According to PBEsol at r2SCAN's lattice, Zr on Y's site next to interstitial H in cubic Y2O3 (Ia-3) (charge -1, C1 symmetry) has an average distance between the defect H atom and 4 neighboring Y atoms of 2.309 Å.